Zn$_2$PBr (I$\bar{4}$2d), uniaxial strain ∥ [001]: -1.5% by RS-DDH => calculated band-gap energy 3.00 eV
Al$_3$NAs$_2$ (I$\bar{4}$m2) by HSEsol => calculated band-gap energy 0.94 eV